Computed values

- rock-salt indium nitride, C_{N} center, 1 in 16: r²SCAN (remark: doubtful: the average over energy may be far from the value at the Fermi level itself, and can even change the other way) near-Fermi-level density of states (DOS, window half-width ≈ 0.4 eV) 0.258 states/eV per atom
- O6RuSnSr2 (space group I4/m): r²SCAN near-Fermi-level density of states (DOS, window half-width ≈ 0.4 eV) 0.153 states/eV per atom, spin polarization P close to the Fermi level -98.26 %, maximum site-projected spin moment 1.126 μ_B